Simulation summary

When a Ga atom (bonded to 4 O; 3.45 Å from the defect) at interstitial H (charge -1; as a hydroxyl; nearest metals Zn at 2.4 Å, Zn at 2.4 Å, In at 2.5 Å, Ga at 2.6 Å and In at 2.6 Å) in amorphous InGaZnO4 (cooled at 270 K/ps) is calculated with DFT (r2SCAN) (remark: such values missed their lab check; a learned potential made the glass; metals trap two of the electrons, and in HSE06 such forms are almost never as stable as charge +1), the quadrupole coupling C_Q of ⁷¹Ga is 13.0 MHz and the field-gradient asymmetry η is 0.56.